DFT results

crystal & space group & system & theory & remark & result \\
\hline
MgTh(103) slab & P4/nmm & - & DFT (PBEsol) & - & vacuum work function 3.60 eV \\
Ni5B3 & I4/mcm & - & r2SCAN, from the Fermi surface & - & directionally averaged Drude plasma energy 3.49 eV \\
HgCa$_3$O$_4$ & Pmmn & - & strained cells' levels (r2SCAN, without spin-orbit coupling) & - & hole deformation potential Ξ$_h$ 0.4 eV \\
Ti4GaC3 & P63/mmc & - & DFT (r2SCAN) & - & formation energy from the elements -0.94 eV per atom \\
Zr6PtBi2 & P-62m & - & DFT (r2SCAN) & - & mean atomic volume 22.8 Å³ per atom \\
Ra$_4$OF$_6$ & P4$_2$/nmc & temperature: 300, mass of: Ra, mass: 40.1 & Boltzmann equation in r2SCAN, with Ra's mass set to 40.1 & - & κ$_l$,avg (300 K, BTE, r2SCAN, mass of one element modified) 4.65 W/(m·K); largest principal value of the r2SCAN BTE lattice thermal conductivity tensor at 300 K with the mass of one element artificially altered 4.84 W/(m·K); lattice thermal conductivity along the least conductive direction at 300 K (BTE, r2SCAN, one element's atomic mass modified) 4.26 W/(m·K); κ$_{lat}$ anisotropy ratio (max/min) at 300 K from the r2SCAN phonon BTE with mass substitution on a single element 1.14; direction-averaged κ$_L$ at 300 K without isotope scattering (r2SCAN phonon BTE, modified atomic mass for one element) 4.65 W/(m·K); mean fractional linewidth ⟨Γ/ω⟩ at T = 300 K from the phonon BTE (r2SCAN, one element assigned a different mass) 2.58 % \\
AlYS$_3$ & Pnma & - & hybrid DFT (HSE06) & - & computed energy gap 2.97 eV \\
VMg$_2$BiO$_6$ & Pnma & - & DFT (r2SCAN) & - & total magnetic moment per atom 0.00 Bohr magnetons per atom \\
Ga$_4$Au$_3$Sr(113) slab & P4/mmm & - & DFT (r2SCAN) & - & vacuum work function 3.73 eV \\
GaTiGe & Cmcm & - & linear response in r2SCAN & - & e-ph coupling parameter λ from the r²SCAN meta-GGA 0.41 \\
Bi6CoO12 & P-1 & - & Boltzmann equation in r2SCAN & - & fractional contribution of intermode tunnelling to κ$_{ph}$ at T = 300 K from the phonon Boltzmann equation in r2SCAN 53.00 %; mean relative phonon linewidth at 300 K (BTE, r2SCAN) 6.40 % \\
BiAgO$_2$ & P2$_1$/m & - & vdW-DF3-opt2 & - & mean atomic volume 17.9 Å³ per atom \\
Os$_2$ThSiC & Cmcm & - & DFT (r2SCAN) & - & formation energy from the elements -0.58 eV per atom \\
SnLi$_2$S$_3$ & C2/c & - & Boltzmann equation in r2SCAN & - & mean relative phonon linewidth at 300 K (BTE, r2SCAN) 11.31 % \\
MnZnTeO$_6$ & P$\bar{3}$1c & - & r2SCAN+U & - & incompressibility 151 GPa \\
Bi$_2$Pb$_2$Ba & R$\bar{3}$m & - & G0W0@r2SCAN & a lower bound & G0W0 electron lifetime at 2 eV 32.9 fs; inelastic mean free path of electrons at 2 eV from one-shot GW 12.9 nm \\